CeLaCo2Si2 in P4mm, +0.5% biaxial strain in the (001) plane | PET-OMat-S (machine-learned potential) | volume per atom: 19 A^3/atom